Relaxed structures from a DFT study of Zr at the (11-21)[1-100] symmetric tilt grain boundary in hcp Ru

They can include metastable forms and reference structures, such as a clean host or a free molecule. Learned potentials proposed many of the starting structures, and made any amorphous part.

A periodic cell (Ru159Zr), relaxed in r2SCAN with the first 28 atoms held:
160
Lattice="9.3673 0 0 -4.6836 8.9433 0 0 0 25.8807" pbc="T T T"
Ru 2.342 2.517 0
Ru 7.025 2.517 0
Ru 0 6.989 0
Ru 4.684 6.989 0
Ru 1.033 0.376 0.723
Ru 5.717 0.376 0.723
Ru -1.309 4.848 0.723
Ru 3.375 4.848 0.723
Ru 0.158 2.822 1.337
Ru 4.842 2.822 1.337
Ru -2.184 7.294 1.337
Ru 2.5 7.294 1.337
Ru 3.35 0.806 1.944
Ru 8.034 0.806 1.944
Ru 1.008 5.278 1.944
Ru 5.692 5.278 1.944
Ru 1.333 0.806 23.937
Ru 6.017 0.806 23.937
Ru -1.008 5.278 23.937
Ru 3.675 5.278 23.937
Ru -0.158 2.822 24.543
Ru 4.526 2.822 24.543
Ru -2.5 7.294 24.543
Ru 2.184 7.294 24.543
Ru 3.65 0.376 25.157
Ru 8.334 0.376 25.157
Ru 1.309 4.848 25.157
Ru 5.992 4.848 25.157
Ru 2.498 3.229 2.604
Ru 7.182 3.229 2.602
Ru 0.157 7.702 2.604
Ru 4.84 7.702 2.603
Ru 0.973 1.204 3.247
Ru 5.658 1.204 3.244
Ru -1.369 5.676 3.244
Ru 3.315 5.676 3.244
Ru 0.191 3.657 3.882
Ru 4.874 3.659 3.882
Ru -2.15 8.132 3.885
Ru 2.533 8.128 3.881
Ru 3.313 1.628 4.53
Ru 7.995 1.628 4.532
Ru 0.97 6.098 4.533
Ru 5.654 6.099 4.534
Ru 2.529 4.07 5.18
Ru 7.213 4.07 5.183
Ru 0.188 8.541 5.179
Ru 4.869 8.544 5.179
Ru 0.973 2.041 5.826
Ru 5.659 2.04 5.827
Ru -1.368 6.509 5.822
Ru 3.316 6.514 5.823
Ru 2.531 0.007 6.457
Ru 7.212 0.008 6.456
Ru 0.188 4.477 6.464
Ru 4.87 4.481 6.459
Ru 8.002 2.447 7.099
Ru 3.319 2.454 7.099
Ru 0.976 6.913 7.099
Ru 5.657 6.922 7.093
Ru 0.19 0.42 7.749
Ru 4.879 0.417 7.746
Ru -2.148 4.882 7.743
Ru 2.527 4.896 7.743
Ru 0.979 2.854 8.414
Ru 5.655 2.868 8.386
Ru -1.371 7.326 8.389
Ru 3.311 7.327 8.397
Ru 2.537 0.819 9.006
Ru 0.193 5.311 9.025
Ru 4.886 5.322 9.038
Ru 7.209 0.817 9.05
Ru -1.35 3.278 9.689
Ru 3.342 3.313 9.672
Ru 0.972 7.739 9.685
Ru -3.695 7.766 9.677
Ru 0.145 1.23 10.311
Ru 4.9 1.239 10.293
Ru -2.194 5.712 10.316
Ru 2.511 5.709 10.342
Ru 0.952 3.727 10.949
Ru 5.685 3.658 10.982
Ru -1.337 8.104 10.984
Ru 3.337 8.134 10.999
Ru 4.886 6.167 11.546
Ru 7.187 1.659 11.598
Ru 0.152 6.127 11.603
Zr 2.48 1.688 11.678
Ru -1.307 4.11 12.233
Ru 1.025 8.574 12.205
Ru 3.52 4.221 12.3
Ru -3.692 8.525 12.255
Ru -2.339 6.433 12.943
Ru -0.126 1.961 13.03
Ru 4.743 1.958 12.954
Ru 2.257 6.444 12.993
Ru 1.324 4.041 13.629
Ru 5.978 4.103 13.661
Ru -1.031 8.557 13.673
Ru 3.608 8.55 13.683
Ru 6.878 1.642 14.308
Ru -0.141 6.096 14.268
Ru 4.497 6.09 14.262
Ru 2.148 1.607 14.352
Ru 3.667 3.64 14.888
Ru -0.99 3.661 14.918
Ru -3.363 8.108 14.9
Ru 1.318 8.126 14.912
Ru 2.17 5.693 15.547
Ru -0.172 1.223 15.564
Ru 4.507 1.227 15.569
Ru -2.517 5.698 15.557
Ru 1.354 3.267 16.207
Ru 6.049 3.255 16.199
Ru -0.986 7.72 16.193
Ru 3.701 7.716 16.196
Ru -0.198 5.278 16.841
Ru 4.486 5.266 16.826
Ru 2.143 0.798 16.854
Ru 6.825 0.805 16.852
Ru -0.977 2.837 17.492
Ru 3.708 2.835 17.499
Ru -3.322 7.305 17.491
Ru 1.368 7.304 17.486
Ru -0.196 0.39 18.145
Ru 4.493 0.391 18.138
Ru -2.536 4.868 18.137
Ru 2.151 4.865 18.142
Ru 1.364 2.427 18.785
Ru 6.048 2.428 18.783
Ru -0.978 6.899 18.782
Ru 3.706 6.896 18.781
Ru -0.189 4.461 19.418
Ru 4.496 4.461 19.416
Ru -2.532 8.933 19.419
Ru 2.153 8.93 19.42
Ru -0.977 2.026 20.057
Ru 3.707 2.025 20.053
Ru -3.318 6.497 20.053
Ru 1.364 6.497 20.055
Ru 2.152 4.058 20.698
Ru 6.835 4.057 20.699
Ru -0.191 8.529 20.7
Ru 4.493 8.528 20.698
Ru 1.371 1.616 21.349
Ru 6.054 1.616 21.348
Ru -0.971 6.089 21.347
Ru 3.713 6.088 21.347
Ru -0.192 3.648 21.999
Ru 4.492 3.647 21.998
Ru -2.533 8.119 22
Ru 2.15 8.119 21.999
Ru 3.708 1.197 22.637
Ru 8.392 1.196 22.637
Ru 1.367 5.668 22.637
Ru 6.05 5.668 22.636
Ru 2.184 3.224 23.277
Ru 6.867 3.225 23.276
Ru -0.158 7.696 23.276
Ru 4.525 7.695 23.276

A periodic cell (Ru159Zr), relaxed in r2SCAN with the first 28 atoms held:
160
Lattice="9.3673 0 0 -4.6836 8.9433 0 0 0 25.8807" pbc="T T T"
Ru 2.342 2.517 0
Ru 7.025 2.517 0
Ru 0 6.989 0
Ru 4.684 6.989 0
Ru 1.033 0.376 0.723
Ru 5.717 0.376 0.723
Ru -1.309 4.848 0.723
Ru 3.375 4.848 0.723
Ru 0.158 2.822 1.337
Ru 4.842 2.822 1.337
Ru -2.184 7.294 1.337
Ru 2.5 7.294 1.337
Ru 3.35 0.806 1.944
Ru 8.034 0.806 1.944
Ru 1.008 5.278 1.944
Ru 5.692 5.278 1.944
Ru 1.333 0.806 23.937
Ru 6.017 0.806 23.937
Ru -1.008 5.278 23.937
Ru 3.675 5.278 23.937
Ru -0.158 2.822 24.543
Ru 4.526 2.822 24.543
Ru -2.5 7.294 24.543
Ru 2.184 7.294 24.543
Ru 3.65 0.376 25.157
Ru 8.334 0.376 25.157
Ru 1.309 4.848 25.157
Ru 5.992 4.848 25.157
Ru 2.494 3.22 2.603
Ru 7.178 3.221 2.604
Ru 0.152 7.693 2.604
Ru 4.835 7.693 2.604
Ru 0.969 1.191 3.245
Ru 5.653 1.191 3.247
Ru -1.372 5.661 3.246
Ru 3.311 5.661 3.244
Ru 0.184 3.641 3.883
Ru 4.867 3.642 3.881
Ru -2.158 8.113 3.88
Ru 2.526 8.113 3.881
Ru 3.304 1.606 4.532
Ru 7.988 1.608 4.536
Ru 0.963 6.077 4.533
Ru 5.647 6.079 4.534
Ru 2.522 4.045 5.181
Ru 7.204 4.045 5.179
Ru 0.179 8.515 5.181
Ru 4.862 8.516 5.184
Ru 0.967 2.013 5.823
Ru 5.647 2.01 5.821
Ru -1.376 6.482 5.824
Ru 3.306 6.482 5.826
Ru 0.177 4.447 6.461
Ru 4.858 4.446 6.465
Ru -2.167 8.921 6.46
Ru 2.517 8.917 6.459
Ru 3.303 2.409 7.094
Ru 7.985 2.408 7.098
Ru 0.963 6.878 7.099
Ru 5.647 6.88 7.098
Ru 0.18 0.377 7.737
Ru 4.86 0.369 7.742
Ru 2.519 4.847 7.745
Ru -2.165 4.855 7.745
Ru 0.959 2.816 8.395
Ru 5.642 2.812 8.392
Ru -1.379 7.295 8.392
Ru 3.304 7.281 8.39
Ru 2.521 0.779 9.045
Ru 7.207 0.771 9.04
Ru 4.867 5.257 9.036
Ru 0.173 5.25 9.057
Ru -1.384 3.206 9.643
Ru 3.317 3.214 9.695
Ru -3.729 7.71 9.681
Ru 0.965 7.708 9.663
Ru 0.148 1.209 10.323
Ru 4.847 1.184 10.315
Ru -2.201 5.692 10.316
Ru 2.491 5.675 10.322
Ru 5.619 3.592 10.949
Ru 1.017 3.608 10.958
Ru -1.354 8.083 10.998
Ru 3.353 8.073 10.983
Ru 7.186 1.542 11.619
Ru 2.491 1.585 11.627
Ru 4.855 6.037 11.605
Ru 0.205 6.126 11.56
Ru 3.354 4.057 12.221
Ru -3.698 8.531 12.174
Ru 1.018 8.526 12.219
Zr -1.285 4.061 12.309
Ru 0.117 1.893 12.92
Ru 4.707 1.94 12.908
Ru 2.352 6.424 12.947
Ru -2.414 6.505 12.996
Ru 5.86 4.147 13.627
Ru 3.614 8.617 13.644
Ru 1.351 4.114 13.701
Ru -1.015 8.596 13.676
Ru 2.224 1.688 14.321
Ru 6.874 1.73 14.289
Ru -0.154 6.136 14.275
Ru 4.538 6.21 14.3
Ru 3.68 3.71 14.92
Ru -3.335 8.184 14.905
Ru 1.337 8.179 14.885
Ru -0.973 3.697 14.976
Ru -2.497 5.748 15.538
Ru -0.148 1.269 15.559
Ru 4.549 1.275 15.563
Ru 2.173 5.758 15.566
Ru 1.367 3.306 16.205
Ru 6.052 3.311 16.204
Ru -0.968 7.781 16.194
Ru 3.711 7.786 16.203
Ru 2.161 0.85 16.843
Ru 6.845 0.854 16.831
Ru 4.497 5.326 16.839
Ru -0.179 5.34 16.851
Ru -0.961 2.878 17.499
Ru 3.726 2.881 17.498
Ru -3.301 7.345 17.48
Ru 1.38 7.354 17.489
Ru -0.177 0.432 18.14
Ru 4.503 0.434 18.138
Ru -2.525 4.906 18.144
Ru 2.162 4.908 18.141
Ru 1.378 2.463 18.79
Ru 6.058 2.463 18.781
Ru -0.968 6.936 18.786
Ru 3.72 6.938 18.784
Ru 2.164 0.019 19.42
Ru 6.848 0.023 19.419
Ru -0.178 4.493 19.424
Ru 4.505 4.493 19.421
Ru -0.967 2.054 20.055
Ru 3.716 2.054 20.056
Ru -3.31 6.526 20.054
Ru 1.374 6.527 20.053
Ru 2.16 4.084 20.7
Ru 6.844 4.083 20.697
Ru -0.182 8.554 20.699
Ru 4.501 8.554 20.698
Ru 1.378 1.638 21.347
Ru 6.061 1.639 21.348
Ru -0.964 6.11 21.348
Ru 3.719 6.11 21.348
Ru -0.188 3.665 22.001
Ru 4.496 3.664 22
Ru -2.53 8.137 21.999
Ru 2.154 8.137 21.998
Ru 3.713 1.209 22.637
Ru 8.396 1.209 22.637
Ru 1.372 5.682 22.637
Ru 6.055 5.681 22.636
Ru 2.185 3.232 23.278
Ru 6.869 3.232 23.277
Ru -0.157 7.703 23.278
Ru 4.527 7.703 23.277

A periodic cell (Ru159Zr), relaxed in r2SCAN with the first 28 atoms held:
160
Lattice="9.3673 0 0 -4.6836 8.9433 0 0 0 25.8807" pbc="T T T"
Ru 2.342 2.517 0
Ru 7.025 2.517 0
Ru 0 6.989 0
Ru 4.684 6.989 0
Ru 1.033 0.376 0.723
Ru 5.717 0.376 0.723
Ru -1.309 4.848 0.723
Ru 3.375 4.848 0.723
Ru 0.158 2.822 1.337
Ru 4.842 2.822 1.337
Ru -2.184 7.294 1.337
Ru 2.5 7.294 1.337
Ru 3.35 0.806 1.944
Ru 8.034 0.806 1.944
Ru 1.008 5.278 1.944
Ru 5.692 5.278 1.944
Ru 1.333 0.806 23.937
Ru 6.017 0.806 23.937
Ru -1.008 5.278 23.937
Ru 3.675 5.278 23.937
Ru -0.158 2.822 24.543
Ru 4.526 2.822 24.543
Ru -2.5 7.294 24.543
Ru 2.184 7.294 24.543
Ru 3.65 0.376 25.157
Ru 8.334 0.376 25.157
Ru 1.309 4.848 25.157
Ru 5.992 4.848 25.157
Ru 2.497 3.235 2.604
Ru 7.18 3.235 2.602
Ru 0.156 7.707 2.602
Ru 4.84 7.706 2.603
Ru 0.969 1.213 3.248
Ru 5.654 1.21 3.244
Ru -1.37 5.683 3.245
Ru 3.312 5.681 3.246
Ru 0.188 3.667 3.877
Ru 4.873 3.667 3.881
Ru -2.154 8.139 3.884
Ru 2.531 8.138 3.883
Ru 3.311 1.642 4.531
Ru 7.992 1.639 4.531
Ru 0.967 6.111 4.529
Ru 5.651 6.11 4.533
Ru 2.528 4.086 5.186
Ru 7.21 4.085 5.186
Ru 0.185 8.559 5.179
Ru 4.868 8.553 5.177
Ru 0.968 2.053 5.817
Ru 5.655 2.055 5.82
Ru -1.371 6.531 5.825
Ru 3.312 6.525 5.832
Ru 2.526 0.031 6.459
Ru 7.209 0.023 6.464
Ru 0.181 4.504 6.456
Ru 4.864 4.496 6.458
Ru 3.314 2.472 7.108
Ru 7.993 2.47 7.103
Ru 0.978 6.946 7.09
Ru 5.652 6.934 7.094
Ru 0.19 0.436 7.741
Ru 4.874 0.434 7.745
Ru -2.154 4.919 7.738
Ru 2.526 4.906 7.77
Ru 0.973 2.873 8.358
Ru 5.66 2.869 8.397
Ru -1.383 7.374 8.393
Ru 3.313 7.361 8.387
Ru 4.87 5.326 9.045
Ru 0.174 5.365 9.014
Ru 7.221 0.843 9.051
Ru 2.528 0.865 9.052
Ru -1.403 3.305 9.657
Ru 3.352 3.293 9.678
Ru -3.69 7.778 9.666
Ru 0.978 7.768 9.689
Ru 0.151 1.235 10.312
Ru 4.851 1.269 10.331
Ru -2.183 5.745 10.337
Ru 2.543 5.792 10.319
Zr 1.017 3.713 11.035
Ru 5.691 3.701 10.99
Ru -1.361 8.197 10.961
Ru 3.347 8.176 11.012
Ru 2.56 1.63 11.634
Ru 7.218 1.705 11.57
Ru 4.871 6.194 11.568
Ru 0.078 6.254 11.606
Ru -3.645 8.608 12.23
Ru 1.092 8.635 12.248
Ru -1.306 4.13 12.27
Ru 3.556 4.191 12.351
Ru -0.082 1.912 13.022
Ru 4.664 1.945 12.988
Ru -2.381 6.439 12.97
Ru 2.246 6.408 12.971
Ru 1.343 4.03 13.722
Ru 5.969 4.051 13.667
Ru -1.012 8.526 13.669
Ru 3.634 8.498 13.67
Ru 2.179 1.585 14.283
Ru 6.875 1.596 14.277
Ru -0.157 6.051 14.258
Ru 4.498 6.056 14.269
Ru -0.99 3.618 14.914
Ru 3.674 3.617 14.911
Ru -3.352 8.084 14.896
Ru 1.322 8.087 14.899
Ru -0.167 1.187 15.568
Ru 4.516 1.193 15.569
Ru -2.518 5.666 15.551
Ru 2.176 5.681 15.568
Ru 1.366 3.217 16.215
Ru 6.057 3.219 16.205
Ru -0.977 7.686 16.184
Ru 3.711 7.688 16.198
Ru 2.153 0.777 16.841
Ru 6.834 0.775 16.838
Ru 4.494 5.244 16.839
Ru -0.194 5.25 16.846
Ru -0.975 2.81 17.493
Ru 3.714 2.807 17.504
Ru -3.312 7.282 17.487
Ru 1.369 7.282 17.492
Ru -0.188 0.369 18.139
Ru 4.495 0.367 18.137
Ru -2.529 4.844 18.138
Ru 2.155 4.844 18.145
Ru 1.37 2.407 18.783
Ru 6.054 2.406 18.781
Ru -0.974 6.879 18.781
Ru 3.711 6.878 18.782
Ru -0.184 4.443 19.415
Ru 4.5 4.443 19.418
Ru -2.527 8.913 19.417
Ru 2.158 8.914 19.418
Ru -0.972 2.01 20.057
Ru 3.711 2.008 20.055
Ru -3.315 6.48 20.053
Ru 1.369 6.482 20.056
Ru 2.155 4.042 20.7
Ru 6.838 4.042 20.699
Ru -0.187 8.514 20.698
Ru 4.497 8.514 20.699
Ru 6.057 1.605 21.348
Ru -0.968 6.076 21.347
Ru 3.715 6.077 21.348
Ru 1.373 1.603 21.35
Ru -0.188 3.638 22
Ru 4.495 3.638 22
Ru -2.53 8.11 21.998
Ru 2.152 8.11 22
Ru 3.71 1.189 22.636
Ru 8.393 1.189 22.636
Ru 1.368 5.661 22.636
Ru 6.052 5.661 22.635
Ru 2.186 3.22 23.276
Ru 6.869 3.22 23.276
Ru -0.156 7.691 23.276
Ru 4.528 7.691 23.276

A periodic cell (Ru159Zr), relaxed in r2SCAN with the first 28 atoms held:
160
Lattice="9.3673 0 0 -4.6836 8.9433 0 0 0 25.8807" pbc="T T T"
Ru 2.342 2.517 0
Ru 7.025 2.517 0
Ru 0 6.989 0
Ru 4.684 6.989 0
Ru 1.033 0.376 0.723
Ru 5.717 0.376 0.723
Ru -1.309 4.848 0.723
Ru 3.375 4.848 0.723
Ru 0.158 2.822 1.337
Ru 4.842 2.822 1.337
Ru -2.184 7.294 1.337
Ru 2.5 7.294 1.337
Ru 3.35 0.806 1.944
Ru 8.034 0.806 1.944
Ru 1.008 5.278 1.944
Ru 5.692 5.278 1.944
Ru 1.333 0.806 23.937
Ru 6.017 0.806 23.937
Ru -1.008 5.278 23.937
Ru 3.675 5.278 23.937
Ru -0.158 2.822 24.543
Ru 4.526 2.822 24.543
Ru -2.5 7.294 24.543
Ru 2.184 7.294 24.543
Ru 3.65 0.376 25.157
Ru 8.334 0.376 25.157
Ru 1.309 4.848 25.157
Ru 5.992 4.848 25.157
Ru 2.498 3.227 2.603
Ru 7.181 3.227 2.603
Ru 0.156 7.699 2.602
Ru 4.839 7.698 2.601
Ru 0.973 1.2 3.243
Ru 5.657 1.199 3.243
Ru -1.368 5.671 3.244
Ru 3.315 5.671 3.243
Ru 0.191 3.653 3.88
Ru 4.875 3.652 3.88
Ru -2.15 8.125 3.882
Ru 2.534 8.126 3.881
Ru 3.314 1.623 4.532
Ru 7.997 1.622 4.534
Ru 0.971 6.094 4.531
Ru 5.654 6.093 4.532
Ru 2.531 4.064 5.182
Ru 7.215 4.064 5.182
Ru 0.189 8.535 5.18
Ru 4.874 8.536 5.182
Ru 0.976 2.032 5.819
Ru 5.659 2.033 5.824
Ru -1.367 6.503 5.826
Ru 3.318 6.504 5.827
Ru 2.53 -0.001 6.455
Ru 7.212 0.001 6.46
Ru 0.186 4.471 6.457
Ru 4.871 4.47 6.461
Ru 3.32 2.434 7.099
Ru 8.002 2.436 7.097
Ru 0.978 6.91 7.093
Ru 5.663 6.905 7.093
Ru 0.2 0.403 7.736
Ru 4.882 0.403 7.736
Ru -2.147 4.873 7.748
Ru 2.536 4.878 7.739
Ru 5.661 2.846 8.391
Ru 0.976 2.859 8.383
Ru -1.363 7.315 8.389
Ru 3.318 7.32 8.389
Ru 2.54 0.811 9.047
Ru 7.225 0.816 9.043
Ru 0.192 5.299 9.036
Ru 4.88 5.285 9.038
Ru -1.358 3.264 9.702
Ru 3.319 3.272 9.675
Ru -3.705 7.727 9.679
Ru 0.987 7.734 9.681
Ru 0.183 1.224 10.261
Ru 4.85 1.231 10.318
Ru -2.176 5.723 10.306
Ru 2.512 5.728 10.319
Ru 1.027 3.676 10.956
Ru 5.691 3.673 10.98
Ru -1.314 8.113 10.987
Ru 3.369 8.149 10.994
Ru 2.568 1.624 11.549
Ru 7.143 1.635 11.594
Ru 0.197 6.1 11.603
Ru 4.834 6.106 11.597
Ru 3.36 4.081 12.205
Ru -1.351 4.156 12.181
Ru -3.624 8.536 12.215
Ru 1.038 8.55 12.232
Zr -0.001 1.975 12.941
Ru 4.682 1.959 12.94
Ru 2.386 6.432 12.902
Ru -2.386 6.432 12.975
Ru -1.043 8.551 13.648
Ru 6.001 4.084 13.675
Ru 1.345 4.159 13.698
Ru 3.618 8.537 13.664
Ru 2.221 1.636 14.286
Ru 6.796 1.626 14.331
Ru -0.202 6.102 14.28
Ru 4.529 6.109 14.286
Ru -1.03 3.678 14.925
Ru 3.672 3.675 14.902
Ru 1.312 8.114 14.894
Ru -3.372 8.152 14.887
Ru -0.186 1.225 15.62
Ru 4.515 1.232 15.562
Ru -2.514 5.729 15.56
Ru 2.174 5.723 15.574
Ru 1.355 3.266 16.178
Ru 6.046 3.274 16.206
Ru -0.989 7.737 16.201
Ru 3.703 7.729 16.203
Ru 2.14 0.817 16.837
Ru 6.824 0.811 16.832
Ru -0.195 5.3 16.845
Ru 4.484 5.286 16.843
Ru 3.704 2.846 17.49
Ru -0.979 2.86 17.497
Ru -3.321 7.321 17.491
Ru 1.36 7.317 17.491
Ru -0.201 0.403 18.145
Ru 4.484 0.404 18.146
Ru -2.537 4.879 18.142
Ru 2.145 4.874 18.133
Ru 1.363 2.438 18.783
Ru 6.046 2.436 18.782
Ru -0.981 6.912 18.787
Ru 3.703 6.907 18.788
Ru 2.153 0.001 19.42
Ru -0.188 4.47 19.423
Ru 4.494 4.469 19.419
Ru 2.151 8.941 19.425
Ru -0.979 2.034 20.061
Ru 3.705 2.035 20.057
Ru -3.321 6.506 20.054
Ru 1.363 6.504 20.054
Ru 2.15 4.064 20.699
Ru 6.834 4.065 20.698
Ru -0.192 8.536 20.701
Ru 4.491 8.537 20.699
Ru 1.369 1.623 21.346
Ru 6.052 1.624 21.349
Ru -0.973 6.095 21.349
Ru 3.711 6.093 21.348
Ru -0.193 3.653 21.999
Ru 4.49 3.652 22
Ru -2.536 8.126 21.999
Ru 2.148 8.125 21.998
Ru 3.708 1.2 22.638
Ru 8.392 1.201 22.637
Ru 1.367 5.672 22.637
Ru 6.05 5.672 22.638
Ru 2.183 3.227 23.277
Ru 6.866 3.227 23.277
Ru -0.159 7.698 23.278
Ru 4.525 7.697 23.279

A periodic cell (Ru159Zr), relaxed in r2SCAN with the first 28 atoms held:
160
Lattice="9.3673 0 0 -4.6836 8.9433 0 0 0 25.8807" pbc="T T T"
Ru 2.342 2.517 0
Ru 7.025 2.517 0
Ru 0 6.989 0
Ru 4.684 6.989 0
Ru 1.033 0.376 0.723
Ru 5.717 0.376 0.723
Ru -1.309 4.848 0.723
Ru 3.375 4.848 0.723
Ru 0.158 2.822 1.337
Ru 4.842 2.822 1.337
Ru -2.184 7.294 1.337
Ru 2.5 7.294 1.337
Ru 3.35 0.806 1.944
Ru 8.034 0.806 1.944
Ru 1.008 5.278 1.944
Ru 5.692 5.278 1.944
Ru 1.333 0.806 23.937
Ru 6.017 0.806 23.937
Ru -1.008 5.278 23.937
Ru 3.675 5.278 23.937
Ru -0.158 2.822 24.543
Ru 4.526 2.822 24.543
Ru -2.5 7.294 24.543
Ru 2.184 7.294 24.543
Ru 3.65 0.376 25.157
Ru 8.334 0.376 25.157
Ru 1.309 4.848 25.157
Ru 5.992 4.848 25.157
Ru 2.497 3.231 2.604
Ru 7.182 3.229 2.603
Ru 0.156 7.701 2.602
Ru 4.841 7.702 2.607
Ru 0.974 1.203 3.239
Ru 5.656 1.204 3.243
Ru -1.369 5.675 3.245
Ru 3.315 5.675 3.247
Ru 0.189 3.657 3.878
Ru 4.873 3.658 3.882
Ru -2.152 8.13 3.88
Ru 2.53 8.132 3.878
Ru 3.311 1.629 4.536
Ru 7.993 1.63 4.535
Ru 0.969 6.103 4.529
Ru 5.653 6.097 4.527
Ru 2.528 4.076 5.181
Ru 7.213 4.07 5.187
Ru 0.186 8.543 5.178
Ru 4.874 8.539 5.175
Ru 0.974 2.048 5.822
Ru 5.658 2.043 5.823
Ru -1.37 6.508 5.83
Ru 3.314 6.518 5.827
Ru 2.53 0.012 6.465
Ru 7.208 0.013 6.467
Ru 0.176 4.493 6.453
Ru 4.869 4.478 6.458
Ru 8.002 2.443 7.116
Ru 3.314 2.456 7.095
Ru 0.975 6.916 7.1
Ru 5.655 6.916 7.098
Ru 0.181 0.405 7.708
Ru 4.873 0.404 7.741
Ru -2.154 4.894 7.733
Ru 2.542 4.907 7.748
Ru 0.985 2.898 8.361
Ru 5.65 2.863 8.393
Ru -1.372 7.319 8.397
Ru 3.315 7.337 8.407
Ru 2.574 0.822 9.023
Ru 7.188 0.821 9.025
Ru 4.863 5.29 9.046
Ru 0.197 5.288 9.059
Ru -1.397 3.323 9.677
Ru 3.306 3.28 9.698
Ru -3.691 7.704 9.674
Ru 0.98 7.749 9.697
Ru 4.837 1.259 10.331
Ru -2.182 5.73 10.344
Ru 2.519 5.723 10.318
Zr 0.185 1.253 10.378
Ru 1.039 3.744 11.028
Ru 5.68 3.69 10.99
Ru 3.304 8.089 11.021
Ru -1.349 8.161 10.974
Ru 2.57 1.653 11.624
Ru 7.097 1.698 11.649
Ru 0.134 6.162 11.607
Ru 4.864 6.155 11.605
Ru -1.289 4.105 12.216
Ru 3.398 4.129 12.242
Ru 1.04 8.575 12.245
Ru -3.58 8.559 12.323
Ru 4.723 1.966 12.938
Ru -2.307 6.395 12.939
Ru 2.291 6.423 12.982
Ru -0.115 1.972 13.062
Ru 1.302 4.067 13.667
Ru 6.005 4.092 13.677
Ru 3.639 8.536 13.67
Ru -1.058 8.564 13.658
Ru 2.132 1.608 14.278
Ru 6.878 1.631 14.29
Ru -0.149 6.105 14.289
Ru 4.503 6.087 14.283
Ru 3.667 3.627 14.884
Ru -1.015 3.659 14.923
Ru -3.357 8.105 14.916
Ru 1.333 8.123 14.91
Ru -0.164 1.218 15.579
Ru 4.499 1.221 15.568
Ru -2.509 5.693 15.572
Ru 2.184 5.687 15.55
Ru 6.042 3.246 16.195
Ru 1.366 3.253 16.204
Ru -0.981 7.72 16.196
Ru 3.699 7.72 16.202
Ru 2.152 0.799 16.837
Ru 6.824 0.799 16.848
Ru -0.194 5.276 16.846
Ru 4.488 5.27 16.834
Ru -0.974 2.832 17.494
Ru 3.708 2.834 17.492
Ru -3.318 7.303 17.496
Ru 1.37 7.302 17.488
Ru -0.195 0.39 18.145
Ru 4.491 0.391 18.135
Ru -2.533 4.864 18.138
Ru 2.152 4.862 18.142
Ru 1.365 2.424 18.782
Ru 6.049 2.427 18.784
Ru -0.977 6.898 18.784
Ru 3.708 6.895 18.783
Ru -0.187 4.459 19.42
Ru 4.497 4.458 19.418
Ru -2.531 8.93 19.421
Ru 2.155 8.93 19.418
Ru -0.976 2.024 20.058
Ru 3.708 2.023 20.054
Ru -3.317 6.494 20.057
Ru 1.366 6.496 20.055
Ru 2.153 4.055 20.698
Ru 6.837 4.055 20.7
Ru -0.189 8.528 20.699
Ru 4.494 8.526 20.7
Ru 1.371 1.616 21.349
Ru 6.055 1.615 21.347
Ru -0.97 6.087 21.348
Ru 3.713 6.087 21.348
Ru -0.191 3.647 21.999
Ru 4.493 3.646 21.998
Ru -2.532 8.119 21.998
Ru 2.15 8.118 21.999
Ru 3.709 1.196 22.636
Ru 8.393 1.195 22.637
Ru 1.367 5.667 22.637
Ru 6.051 5.668 22.636
Ru 2.184 3.224 23.277
Ru 6.868 3.223 23.277
Ru -0.158 7.695 23.276
Ru 4.526 7.695 23.277
